[HSE06 hybrid DFT] gallium mononitride, indium incorporated on the gallium sublattice next to cadmium incorporated on the gallium sublattice, charge +1, spin 1, about C1 symmetry, nucleus: Ga with 4 N at 1.94 Å, 3.9 Å from the atom with the most spin (remark: the isotropic part lacks core polarization): gallium-69 hyperfine parameter along the principal axis of weakest coupling = -44.9 MHz, middle principal value of A(⁶⁹Ga) by magnitude = -48.3 MHz, largest-magnitude principal value of the ⁶⁹Ga hyperfine tensor = -49.0 MHz